{"compound": "CoRu3", "space_group": "P-6m2", "system": "neutral Co vacancy, Co-rich", "method": "r²SCAN", "unrelaxed formation energy [eV]": 2.02, "change of net moment [μB]": -1}
{"compound": "β-tungsten monoboride", "space_group": "Cmcm", "system": "(001) surface, outermost layer WB, subsurface WB", "method": "r²SCAN", "tensile surface stress averaged over directions [N/m]": 3.9}
{"compound": "Cs4MnAs2S8", "space_group": "P-1", "system": "(010) surface, outermost layer Cs, subsurface 2 S, from the bulk band edges", "method": "r2SCAN+rVV10", "electron affinity [eV]": 2.14}
{"compound": "LiBeP (lithium beryllium phosphide)", "space_group": "P4/nmm", "system": "(101) surface, outermost layer Li, subsurface Be, from the bulk band edges", "method": "HSE06", "electron affinity [eV]": 2.00}